Computed values

Within PET-OMat-S (machine-learned potential), SnSi5Ge3C3 (Cm, No. 8) is found to have an enthalpy of formation of 0.29 eV/atom.
Within PBE, the As(P) defect (next to 2 Mo and 4 W) in TaWMo2P4 (Pmm2, No. 25) (-0.8% biaxial strain in the (001) plane (indexed on the ordered cell), 12.5% As doping) is found to have a unit-cell edge length a of 3.201 angstrom, a lattice parameter b of 3.234 angstrom, a length of lattice vector c of 11.54 angstrom, a ⟨d⟩ from the doped site to its 6 NNs of 2.516 angstrom and a relative change in volume per atom of 1.115 %.